crystal & symmetry & method & calculated band gap [eV] & observed \\
\hline
Sn2SI2 & C2/m & HSEsol & 1.9 & - \\
cesium hexafluorobromate & No. 148 & DFT-r2SCAN & 4.3 & - \\
RbCuBr2 & I4/mcm & DFT-HSE06 & 3.9 & - \\
nickel platinum oxide (Ni2PtO4) & No. 74 & r2SCAN+U & 0.7 & - \\
ruthenium phosphide (RuP3) & No. 2 & DFT-HSE06 & 2.0 & - \\
potassium lithium zinc chloride (KLiZnCl4) & No. 3 & r2SCANh & 5.9 & - \\
nickel oxide & No. 225 & r2SCANh & 4.0 & band gap 4.0 eV (rock-salt, approximate, gap for the d states) \\
Ba3VO6B & No. 4 & DFT-r2SCAN & 0.7 & - \\